DFT results

Calculations on a surface N atom (bonded to 3 Al, and to B of the adsorbate; level with the adsorbate-free surface's top heavy atom) beside reacted B2H6 (rearranged) on AlN(10-10) (clean surface) (coverage 1.08 × 10¹⁴ cm⁻²) with HSE06 ΔSCF on r2SCAN+rVV10 geometries (remark: its lab check passed, but had no case like this; other products may be lower) yield a core-level N 1s binding energy (from the vacuum level of the adsorbate-free surface, calibrated to one measured line) of 401.68 eV and a core-level N 1s binding-energy shift (relative to the substrate's own line) of 0.56 eV. Calculations on an N atom (in C6H20AlN3; bonded to 2 C and Al) of reacted Al(NMe2)3 (turned into C6H20AlN3 (with H2 from the slab, on O)) on SiO2(0001) (α-quartz, 9.7 geminal silanols/nm²) (coverage 0.70 × 10¹⁴ cm⁻²) with HSE06 ΔSCF on r2SCAN+rVV10 geometries (remark: its lab check passed, but had no case like this; other products may be lower) yield a core-level N 1s binding energy (from the vacuum level of the adsorbate-free surface, calibrated to one measured line) of 403.90 eV. Calculations on a surface N atom (bonded to 3 Ti, and to Zn of the adsorbate; level with the adsorbate-free surface's top heavy atom) beside the adsorbed product of the step N-H* + ZnEt2 → N-ZnEt* + C2H6 on TiN(111), with a full layer of NH in the places of the next N (coverage 1.08 per nm²) with RPBE ΔSCF on r2SCAN+rVV10 geometries (remark: its lab check passed, but had no case like this; an idealized termination; the product may have lower forms) yield a core-level N 1s binding energy (from the Fermi level, calibrated to one measured line) of 396.05 eV and a core-level N 1s binding-energy shift (relative to the substrate's own line) of -1.17 eV. Calculations on an N atom (in a molecule with no bond to the surface; bonded to 2 C and Ta; one of 3 alike) of intact adsorbed Ta(NtBu)(NEt2)3 on β-Si3N4(0001) with 6.0 NH2 and 6.0 NH per nm² (coverage 0.67 per nm²) with HSE06 ΔSCF on r2SCAN+rVV10 geometries (remark: its lab check passed, but had no case like this) yield a core-level N 1s binding energy (from the vacuum level of the adsorbate-free surface, calibrated to one measured line) of 402.09 eV and a core-level N 1s binding-energy shift (relative to the substrate's own line) of 1.66 eV. With PBEsol ΔSCF on r2SCAN+rVV10 geometries, we obtain for an N atom (bonded to 2 C and Hf; one of 3 alike) of intact adsorbed Hf(NEtMe)4 on hydroxylated (-111) surface of monoclinic HfO2 (2.3 terminal OH/nm², 2.3 bridging OH/nm², 2.3 H2O/nm²) (coverage 0.76 × 10¹⁴ cm⁻²) (remark: its lab check passed, but had no case like this; at best metastable, as a reacted form is lower; a bond of the surface opens) a core-level N 1s binding energy (from the vacuum level of the adsorbate-free surface, calibrated to one measured line) of 402.28 eV.